First-principles data

SiCN:H glass (20 at.% Si, 64 at.% C, 11 at.% N and 5 at.% H, mass density 2.328 g cm⁻³); r2SCAN+rVV10 (remark: a learned potential made the glass); Young's modulus 197 GPa; mean coordination 3.28; mean bond length 1.640 Å; formation energy 0.224 eV/atom; pressure -1.8 GPa
SiN0.075 glass (mass density 2.264 g cm⁻³); r2SCAN+rVV10 (remark: a learned potential made the glass); Young's modulus 115 GPa; mean bond length 2.310 Å; formation energy 0.148 eV/atom; pressure -1.9 GPa
SiCN:H glass (10 at.% Si, 75 at.% C, 8 at.% N and 7 at.% H, mass density 3.173 g cm⁻³); r2SCAN+rVV10 (remark: a learned potential made the glass); Young's modulus 532 GPa; mean coordination 3.71; mean bond length 1.588 Å; formation energy 0.397 eV/atom; pressure 17 GPa
SiBNO glass (atomic ratio Si:B:N:O = 30:42:19:9, mass density 2.638 g cm⁻³); r2SCAN+rVV10 (remark: a learned potential made the glass); Young's modulus 198 GPa; mean coordination 3.94; mean bond length 1.826 Å; formation energy -0.473 eV/atom; pressure 1.6 GPa
amorphous Si43N31H26 at 2.495 g/cm³; r2SCAN+rVV10 (remark: a learned potential made the glass); Young's modulus 144 GPa; mean bond length 1.882 Å; formation energy -0.513 eV/atom; pressure 2.9 GPa
SiN:H glass (48 at.% Si, 47 at.% N and 5 at.% H, mass density 2.860 g cm⁻³); r2SCAN+rVV10 (remark: a learned potential made the glass); Young's modulus 223 GPa; mean bond length 1.836 Å; formation energy -0.796 eV/atom; pressure -0.85 GPa
BN:H glass (68 at.% B, 5 at.% N and 27 at.% H, mass density 1.881 g cm⁻³); r2SCAN+rVV10 (remark: a learned potential made the glass); Young's modulus 185 GPa; mean coordination 5.75; mean bond length 1.766 Å; formation energy 0.00815 eV/atom; pressure 2.5 GPa
SiB5.333C0.333 glass (mass density 1.911 g cm⁻³); r2SCAN+rVV10 (remark: a learned potential made the glass); Young's modulus 158 GPa; mean coordination 5.26; mean bond length 1.857 Å; formation energy 0.369 eV/atom; pressure -5.5 GPa
BC:H glass (40 at.% B, 55 at.% C and 5 at.% H, mass density 2.944 g cm⁻³); r2SCAN+rVV10 (remark: a learned potential made the glass); Young's modulus 541 GPa; mean coordination 4.45; mean bond length 1.619 Å; formation energy 0.467 eV/atom; pressure 21 GPa
BN:H glass (73 at.% B, 17 at.% N and 10 at.% H, mass density 2.500 g cm⁻³); r2SCAN+rVV10 (remark: a learned potential made the glass); Young's modulus 375 GPa; mean coordination 5.03; mean bond length 1.707 Å; formation energy -0.147 eV/atom; pressure 5.5 GPa
amorphous B75N15Si10 at 2.677 g/cm³; r2SCAN+rVV10 (remark: a learned potential made the glass); Young's modulus 352 GPa; mean coordination 5.12; mean bond length 1.773 Å; formation energy -0.0383 eV/atom; pressure 3.4 GPa
SiCN:H glass (31 at.% Si, 35 at.% C, 16 at.% N and 18 at.% H, mass density 2.638 g cm⁻³); r2SCAN+rVV10 (remark: a learned potential made the glass); Young's modulus 219 GPa; mean coordination 3.70; mean bond length 1.790 Å; formation energy -0.137 eV/atom; pressure 2.4 GPa
Si:H glass (57 at.% Si and 43 at.% H, mass density 2.019 g cm⁻³); r2SCAN+rVV10 (remark: a learned potential made the glass); Young's modulus 70.1 GPa; mean coordination 3.99; mean bond length 2.319 Å; formation energy 0.194 eV/atom; pressure 4.5 GPa
C:H glass (50 at.% C and 50 at.% H, mass density 2.273 g cm⁻³); r2SCAN+rVV10 (remark: a learned potential made the glass); Young's modulus 288 GPa; mean coordination 3.83; mean bond length 1.497 Å; formation energy 0.180 eV/atom; pressure 32 GPa
BCN glass (atomic ratio B:C:N = 34:45:21, mass density 3.289 g cm⁻³); r2SCAN+rVV10 (remark: a learned potential made the glass); Young's modulus 663 GPa; mean coordination 3.95; mean bond length 1.550 Å; formation energy 0.105 eV/atom; pressure 30 GPa
SiC0.127N0.139 glass (mass density 2.364 g cm⁻³); r2SCAN+rVV10 (remark: a learned potential made the glass); Young's modulus 125 GPa; mean bond length 2.183 Å; formation energy 0.0714 eV/atom; pressure -3.8 GPa
SiBC:H glass (62 at.% Si, 18 at.% B, 5 at.% C and 15 at.% H, mass density 2.402 g cm⁻³); r2SCAN+rVV10 (remark: a learned potential made the glass); Young's modulus 128 GPa; mean coordination 4.29; mean bond length 2.166 Å; formation energy 0.267 eV/atom; pressure 3.5 GPa
SiB0.195C0.707N0.537 glass (mass density 2.530 g cm⁻³); r2SCAN+rVV10 (remark: a learned potential made the glass); Young's modulus 221 GPa; mean bond length 1.841 Å; formation energy -0.233 eV/atom; pressure -12 GPa
SiC0.724 glass (mass density 2.658 g cm⁻³); r2SCAN+rVV10 (remark: a learned potential made the glass); Young's modulus 228 GPa; mean bond length 1.994 Å; formation energy 0.201 eV/atom; pressure -6.3 GPa
SiNOH glass (atomic ratio Si:N:O:H = 42:22:10:26, mass density 2.131 g cm⁻³); r2SCAN+rVV10 (remark: a learned potential made the glass); Young's modulus 88.5 GPa; mean bond length 1.896 Å; formation energy -0.764 eV/atom; pressure -0.45 GPa
SiC:H glass (31 at.% Si, 38 at.% C and 31 at.% H, mass density 2.325 g cm⁻³); r2SCAN+rVV10 (remark: a learned potential made the glass); Young's modulus 189 GPa; mean bond length 1.894 Å; formation energy -0.00160 eV/atom; pressure -2.7 GPa
Si:H glass (60 at.% Si and 40 at.% H, mass density 1.896 g cm⁻³); r2SCAN+rVV10 (remark: a learned potential made the glass); Young's modulus 61.4 GPa; mean coordination 4.00; mean bond length 2.340 Å; formation energy 0.175 eV/atom; pressure 1.6 GPa
B:H glass (73 at.% B and 27 at.% H, mass density 2.136 g cm⁻³); r2SCAN+rVV10 (remark: a learned potential made the glass); Young's modulus 247 GPa; mean coordination 6.25; mean bond length 1.768 Å; formation energy 0.155 eV/atom; pressure 13 GPa
SiN:H glass (38 at.% Si, 29 at.% N and 33 at.% H, mass density 2.060 g cm⁻³); r2SCAN+rVV10 (remark: a learned potential made the glass); Young's modulus 75.6 GPa; mean bond length 1.847 Å; formation energy -0.510 eV/atom; pressure -0.25 GPa